harmonic transition-state theory on RPBE//rev-vdW-DF2 run on surface decomposition of CH3OH* to CH2OH* + H* on the Al termination of RuAl(100) finished: decadic logarithm of the forward rate coefficient in s⁻¹ at 200 °C = -3.2, decadic logarithm of the forward rate coefficient in s⁻¹ at 300 °C = -0.5, decadic logarithm of the forward rate coefficient in s⁻¹ at 400 °C = 1.4, log10 kb (s⁻¹ per site, unit coverages) at 300 °C = -1.1, base-10 logarithm of the reactive sticking coefficient at 300 °C = -14.6
PBE0-D3(BJ)//ωB97X-D3(BJ) run on dissociative attachment process e + SnF2Br → Br⁻ + SnF2 in the gas phase (remark: not checked against measurements) finished: thermochemical threshold at 0 K = -2.07 eV
ωB97M-V//ωB97X-D3(BJ) run on gas-phase formation of SiCl(CH3)3 and H2 from SiH(CH3)3 and HCl by protonolysis finished: H(products) − H(reactants) at 298 K = -103.6 kJ mol⁻¹, reaction free energy ΔG at 100 °C and 1 bar = -94.3 kJ mol⁻¹, reaction free energy ΔG at 200 °C and 1 bar = -92.1 kJ mol⁻¹, reaction free energy ΔG at 300 °C and 1 bar = -90.2 kJ mol⁻¹, reaction free energy ΔG at 400 °C and 1 bar = -88.4 kJ mol⁻¹
PBEsol ΔSCF on r²SCAN+rVV10 geometries run on ruthenium (0001) bearing a complete H adlayer in the fcc positions, O atom (in H2O2; bonded to H and O; donating an H bond to O) of reacted O3 (split into H2O2 (with H2 from the slab, on Ru) and O (on Ru)), coverage 0.99 × 10¹⁴ cm⁻² (remark: not checked against measurements; other products may be lower) finished: core-level O 1s binding-energy shift (relative to O bonded to 2 O in gaseous O3, after adding the adsorbate-free surface's work function) = -10.52 eV
scalar-relativistic r²SCAN run on two-atom system of uncharged Cr and Co in free space, lowest-energy spin-unrestricted solution found finished: ⟨S²⟩ value at R = 1.1 Å = 3.76, ⟨S²⟩ value at R = 1.2 Å = 3.76, ⟨S²⟩ value at R = 1.3 Å = 3.77, ⟨S²⟩ value at R = 1.4 Å = 3.79, ⟨S²⟩ value at R = 1.5 Å = 3.89, ⟨S²⟩ value at R = 1.6 Å = 3.99
DFT-r2SCAN run on wurtzite AlN alloyed with Y at 25% of cation sites, with Y filling contiguous (0001) planes in turn, Al36Y12N48 cell at its equilibrium lattice parameters (remark: the cell is held, and may deform if free) finished: ε11^S (static, ⊥ c) = 10.71, static dielectric constant parallel to c at constant strain, ε∥^S = 10.15
DFT-HSE06 run on B1 MgO, interstitial H, in the q = -1 charge state finished: isotropic on-site force constant of H = 10.7 eV/Å²
r²SCAN on r²SCAN+rVV10 geometries run on distorted cubic TaN(100) without adsorbates, surface Ta atom (bonded to 4 N, and to N of the adsorbate; 0.5 Å below the adsorbate-free surface's top heavy atom) beside intact adsorbed HfCp(NMe2)3, coverage 0.65 × 10¹⁴ cm⁻² (remark: the thin slab distorts; the surface is metastable, as it has a lower form; a bond of the surface opens) finished: net Bader charge of the tantalum atom in the ground state = 1.49 e, Bader charge on core-ionised Ta, counting the hole's positive charge = 0.92 e
r²SCAN+rVV10 run on H-terminated Si(100)-(2×1) (one H per dimer atom), etch step (*Si)2(*SiH)CH + HCl(g) → (*Si)2CH2 + *SiHCl (HCl breaking the C-Si dimer bond; C in place of the reacting Si atom), computational cell spanning 1.18 nm² in the surface plane (remark: not checked against measurements) finished: pre-reaction adsorption energy (negative = favorable) = -0.24 eV, E_rxn (product minus isolated reactants) = -1.85 eV
r²SCAN+rVV10 run on freestanding 1T-ZrSe2 monolayer with one Ti adatom (remark: a further charge may be stable) finished: equilibrium charge state at midgap = 1 e
rev-vdW-DF2 run on surface decomposition of CNH* to CN* + H* on the Si termination of CoSi2(111) finished: dTS(N-H), breaking bond = 1.30 angstrom, magnitude of the imaginary vibrational wavenumber at the saddle point, slab kept rigid = 1306 cm⁻¹, net Bader charge of the adsorbate at the transition state = -0.62 e, E_ZPE(TS) − E_ZPE(IS) = -0.15 eV
DFT-r2SCAN run on amorphous In-Ga-Zn-O (In:Ga:Zn = 4:1:1), In atom (bonded to 6 O; 3.40 Å from the defect) at an O vacancy holding one H (charge -1; as H on metal; the missing O was bonded to 1 In and 2 Ga; nearest metals Zn at 1.7 Å, In at 1.8 Å, In at 2.3 Å, In at 2.4 Å and Ga at 3.5 Å) (remark: such values missed their lab check, which had only other elements; a learned potential made the glass; metals trap two of the electrons, and in HSE06 such forms are almost never as stable as charge +1; the sign means little, as η is near 1) finished: ¹¹⁵In NMR quadrupolar coupling parameter C_Q = 116 MHz, EFG asymmetry parameter η = 0.99
DFT-r2SCAN run on SiC [F-43m], antiphase boundary on (110), after sliding sideways from the ideal structure, under 3% tensile strain along the plane's normal, counting the work against that constant stress, repeated every 30 Å (remark: not checked against measurements) finished: calculated bandgap of the fault-free crystal = 1.515 eV
rev-vdW-DF2//r²SCAN+rVV10 run on bare Cu(111) slab, reaction RuO4 → RuO3* + O* at a full inhibitor layer of benzenethiol (bound by PhSH → C6H5S* + ½ H2; 5.4 per nm²), cell footprint 1.48 nm² (remark: not checked against measurements; the top may be a constrained point on the way into the layer) finished: TS energy relative to separated reactants = 3.07 eV, shift of the transition-state energy by the inhibitor, inhibited less uninhibited surface, each at its best site = 4.86 eV
DD-RSH-CAM run on corundum-type Ga2O3, Mg-on-Ga substitution (remark: a charge may not be stable; the carriers may be the host's own; the host's gap may be too wide; this method missed its lab check) finished: charge-state transition level (1+/0) referenced to the VBM = 1.75 eV, charge-state transition level (1+/0) under the CBM = 4.15 eV
rev-vdW-DF2 run on C5H5 adsorbed on Mo(111), 1.2 nm² of surface per periodic cell finished: surface work function at 0.8 adsorbates/nm² = 4.02 eV, average Bader charge per adsorbate at a coverage of 0.8 nm⁻² = -0.47 e, surface work function at 1.7 adsorbates/nm² = 3.80 eV, average Bader charge per adsorbate at a coverage of 1.7 nm⁻² = -0.68 e, surface work function at 2.5 adsorbates/nm² = 3.63 eV, average Bader charge per adsorbate at a coverage of 2.5 nm⁻² = -0.78 e
harmonic transition-state theory on r²SCAN+rVV10//rev-vdW-DF2 run on the reaction CH3NCH* → CH3NC* + H* on Al-terminated γ-TiAl(110) (remark: the same calculation in rev-vdW-DF2 missed its lab check on barriers; the slab's lower magnetic state isn't used) finished: decadic logarithm of the forward rate coefficient in s⁻¹ at 200 °C = 11.7, decadic logarithm of the forward rate coefficient in s⁻¹ at 300 °C = 12.0, decadic logarithm of the forward rate coefficient in s⁻¹ at 400 °C = 12.2, log10 kb (s⁻¹ per site, unit coverages) at 300 °C = 7.0
harmonic transition-state theory on rev-vdW-DF2 run on surface reaction HCO_ads → CO_ads + H_ads on RhAl(110), Al/Rh termination (remark: this method missed its lab check on barriers) finished: decadic logarithm of the forward rate coefficient in s⁻¹ at 200 °C = 7.3, decadic logarithm of the forward rate coefficient in s⁻¹ at 300 °C = 8.3, decadic logarithm of the forward rate coefficient in s⁻¹ at 400 °C = 9.0, log10 kb (s⁻¹ per site, unit coverages) at 300 °C = -2.4
LAK on r²SCAN geometries run on amorphous In-Ga-Zn oxide (In:Ga:Zn = 1:1:4), O atom (bonded to 1 In, 1 Ga and 2 Zn; 3.67 Å from the defect) at an O vacancy (charge +2; the missing O was bonded to 1 Ga and 3 Zn; nearest metals Zn at 2.2 Å, Zn at 2.4 Å, Ga at 2.4 Å, Zn at 2.6 Å and Ga at 3.1 Å) (remark: such values missed their lab check; a learned potential made the glass) finished: C_Q (e²qQ/h) of ¹⁷O = -3.95 MHz
DFT-r2SCAN run on InGaZnO4 (amorphous), O atom (bonded to 2 In and 1 Zn; to 2 In and 2 Zn without the defect; 3.07 Å from the defect) at an O vacancy (charge 0; the missing O was bonded to 1 In, 1 Ga and 2 Zn; nearest metals Ga at 1.7 Å, Zn at 1.8 Å, Zn at 2.3 Å, In at 2.4 Å and Zn at 3.2 Å) (remark: not checked against measurements; a learned potential made the glass; with the core hole its sign may differ) finished: initial-state contribution to the O 1s binding energy shift from the average over O atoms in the defect-free film = -0.59 eV, initial-state O 1s core-level shift (CLS) from the same atom's binding energy in the pristine structure = -0.25 eV
BEEF-vdW on rescaled rev-vdW-DF2 geometries run on O in place of one Si atom in the top plane of the Ni/Si-terminated NiSi(010) surface, axes b < a < c, O relaxes off the site (remark: the same calculation in rev-vdW-DF2 missed its lab check on pure metals; a host atom moved far off its site) finished: formation energy of substitutional O on the Si site relative to H2O(g) − H2(g) and Si(s) = 0.66 eV, seg. energy (ref. like site at depth 5.0 Å, negative favors this site) = -2.34 eV
r²SCAN+rVV10 run on HfCl4 adsorbed on bare Al(111), coverage 0.91 per nm², intact (remark: this method missed its lab check) finished: electronic adsorption energy ΔE_ads, exothermic negative = -0.88 eV
r²SCAN+rVV10 run on perovskite-phase SrTiO3 with Hf occupying 1 of the Ti sites in 4 formula units, (111) film clamped to the lattice of SrRuO3, space group P1, pseudocubic axes a ≤ b ≤ c (remark: not checked against measurements; for one orientation of the dopants; omits the quantum motion that keeps real SrTiO3 non-polar; includes local shifts around the defects) finished: average polar shift of Ti in the a direction = 0.011 angstrom, mean Ti polar displacement ⟨ub⟩ = 0.014 angstrom, average c-axis polar displacement of titanium atoms = 0.067 angstrom
vdW-DF2 run on MoO2Cl2 adsorbed on the bare (110) facet of W, coverage 0.88 per nm², reacted: split into MoO2Cl (on W) and Cl (on W), 1 Mo-Cl bond opened (remark: the same calculation in r2SCAN+rVV10 missed its lab check; other products may be lower) finished: reactive chemisorption energy, gas-phase reference (negative = exothermic) = -3.73 eV
ωB97M-V/C-PCM//B3LYP-D4 run on the aqueous oxidation of the Ge-Si bond of Ge(SiH3)(OH)2-SiH3 (a cluster model of SiGe) by HO2⁻, 6 further explicit waters, etchant at 1 mol/L, multistep oxidation (remark: this method missed its lab check; the change with temperature is unreliable; ωB97M-V's barriers for Ge and SiGe are far above those from measured etch rates) finished: lg(k/s⁻¹) per bond from Eyring theory at 80 °C and c(etchant) = 1 mol/L = 10.2
transition-state theory on r²SCAN+rVV10 run on clean TiN (100) facet, MoO2Cl2 adsorbed on a full inhibitor layer of benzotriazole (bound by benzotriazole → C6H4N3* + ½ H2; 5.0 per nm²), less one molecule per cell,, A = 1.78 nm², P = 10 Pa (remark: not checked against measurements; it binds more strongly between the inhibitors; its electronic state is in doubt; with estimated vibrations) finished: log10 θeq of the intact molecule at 400 °C, neglecting reactions = -10.1
DFT (LDA) run on rutile TiO2 supercell (16 formula units) with 1 Ge substituting for Ti, stress-free, space group Fmmm, the ideal rutile cell's axes a ≤ b (remark: not checked against measurements) finished: cell parameter a = 4.543 angstrom, b-axis length = 4.543 angstrom, c lattice parameter = 2.918 angstrom, volume per f.u. = 30.11 Å3, maximum deviation from 90° of the angles between lattice vectors = 0.1 deg
r²SCAN+rVV10 run on SrTiO3–CaTiO3 perovskite superlattice with (111) orientation, 1 and 1 cation planes in turn, stress-free, space group Pmn21, pseudocubic axes a ≤ b ≤ c (remark: not checked against measurements) finished: cell parameter a = 3.849 angstrom, b-axis length = 3.861 angstrom, c lattice parameter = 3.861 angstrom, volume per f.u. = 57.36 Å3, average cation–anion–cation bond angle between linked octahedra = 161.3 deg, maximum deviation from 90° of the angles between lattice vectors = 0.1 deg
r²SCAN-D4//ωB97X-D3(BJ) run on the gas-phase dissociation RuFCl → RuCl + F (remark: not checked against measurements) finished: BDE at 0 K = 5.12 eV
DFT-HSE06 run on cubic O3SrTi, Mg-on-Sr substitution finished: distance between Mg and its nearest neighbor O in the +2 charge state = 2.15 angstrom, Mg off-site displacement, q = +2 = 0.53 angstrom, distance between Mg and its nearest neighbor O in the 0 charge state = 2.05 angstrom, Mg off-site displacement, q = 0 = 0.88 angstrom
PBEsol ΔSCF on r²SCAN+rVV10 geometries run on clean m-ZrO2(-111), O atom (bonded to Mo) of intact adsorbed MoO2Cl2, coverage 0.75 × 10¹⁴ cm⁻² (remark: not checked against measurements; at best metastable, as a reacted form is lower) finished: O 1s XPS chemical shift referenced to the O atom bonded to Mo in the free MoO2Cl2 molecule = -2.50 eV
DFT-r2SCAN run on Si substitution for Mo at the (114)[1-10] symmetric tilt GB in C11b-type MoSi2, antisite atoms at a planar density of 1 per 0.81 nm² (remark: not checked against measurements; the host has moments that may be an artifact; the fracture surfaces are metastable) finished: Rice-Wang change in reversible work of separation per antisite atom (negative if embrittling), antisite atom at its energetically preferred site on either cleaved surface = -3.55 eV, change in the work of separation per unit area, antisite atom at its most stable site on either fracture surface = -0.70 J m-2, ΔE_seg^s, bulk MoSi2 substitutional site → most stable site on either fracture surface, antisite atom (negative if segregation is favored) = -6.33 eV